First-principles data

Formula; Symmetry; Method; Result
SrSn4(PO4)6; R-3, #148; r2SCAN meta-GGA; "mean onsite force constant of the strontium atoms 92 N/m; mean onsite force constant of the tin atoms 461 N/m; mean onsite force constant of the phosphorus atoms 1029 N/m; mean onsite force constant of the oxygen atoms 365 N/m"
Mg2CdSe3; Cc, #9; r2SCAN+rVV10; "mean onsite force constant of the magnesium atoms 99 N/m; mean onsite force constant of the cadmium atoms 90 N/m; mean onsite force constant of the selenium atoms 115 N/m"
double perovskite NaLa2TaO6; -; r2SCAN meta-GGA; "mean onsite force constant of the sodium atoms 79 N/m; mean onsite force constant of the lanthanum atoms 183 N/m; mean onsite force constant of the tantalum atoms 488 N/m; mean onsite force constant of the oxygen atoms 173 N/m"
CaGe4O9; C2, #5; r2SCAN meta-GGA; "mean onsite force constant of the calcium atoms 87 N/m; mean onsite force constant of the germanium atoms 540 N/m; mean onsite force constant of the oxygen atoms 290 N/m"
NbP4O12; C2/c, #15; r2SCAN meta-GGA; "mean onsite force constant of the niobium atoms 445 N/m; mean onsite force constant of the phosphorus atoms 1017 N/m; mean onsite force constant of the oxygen atoms 395 N/m"
TeSe2; P21, #4; r2SCAN+rVV10; "mean onsite force constant of the tellurium atoms 87 N/m; mean onsite force constant of the selenium atoms 94 N/m"
potassium platinocyanide; Pccn, #56; r2SCAN meta-GGA; "mean onsite force constant of the potassium atoms 32 N/m; mean onsite force constant of the platinum atoms 429 N/m; mean onsite force constant of the carbon atoms 741 N/m; mean onsite force constant of the nitrogen atoms 622 N/m"
Nb3SeI3Br4; P3m1, #156; r2SCAN+rVV10; "mean onsite force constant of the niobium atoms 244 N/m; mean onsite force constant of the selenium atoms 197 N/m; mean onsite force constant of the iodine atoms 90 N/m; mean onsite force constant of the bromine atoms 97 N/m"